DFT results

Mn4C2PSe (P-6m2) by vdW-DF-cx -> net magnetic moment 1.03 μB/atom
Pb₂ZnGe₂O₇ (P-42₁m) by HSE06 -> onset of strong absorption (10 per μm) 4.917 eV, reflectance at 589 nm 11.08 %, refractive index at 589 nm 1.998, extinction coefficient at 589 nm 0.000, refractive index at 193 nm 2.321, extinction coefficient at 193 nm 0.816